Simulation summary

At the r²SCAN level, interstitial Na in rutile TiO2 (P42/mnm) shows a net atomic charge of Na from Bader analysis, defect charge state +1 of 0.83 e. According to CCSD(T)//ωB97X-D3(BJ), gas-phase negative ion formation via e⁻ + RhOF → RhF + O⁻ (remark: not checked against measurements; some of this molecule's thresholds have a large triples correction) has an E$_{th}$ (thermochemical, 0 K) of 2.90 eV. According to HSE, B on C's site next to B on Si's site in 4H-SiC (P63mc) (in its lowest form at each charge) (remark: the pair may not be bound; not checked against measurements) has an ε(-1/-2) − E$_{VBM}$ at ΔV/V = -1.5% (hydrostatic) of 1.801 eV, an ε(-1/-2) − E$_{VBM}$ at ΔV/V = +1.5% (hydrostatic) of 1.783 eV, a Fermi level above E$_{V}$ at which the stable charge state changes between -1 and -2, with -2% biaxial strain in the (001) plane of 1.778 eV, a Fermi level above E$_{V}$ at which the stable charge state changes between -1 and -2, with +2% biaxial strain in the (001) plane of 1.667 eV, an ε(-1/-2) − E$_{VBM}$ for the lowest-energy orientation under [100] uniaxial stress at -1% strain of 1.744 eV and an ε(-1/-2) − E$_{VBM}$ for the lowest-energy orientation under [100] uniaxial stress at +1% strain of 1.759 eV. According to DD-PBE0, substitutional N at the O site in a-InGaZnO with In:Ga:Zn = 4:1:1 (Fermi level at the conduction band minimum, against ½N2 and ½O2) (remark: a learned potential made the glass; not checked against measurements, and a related check on crystals missed; a single hole may be bound too weakly) has a standard deviation of the formation energy over sites, charge state 0 of 0.21 eV.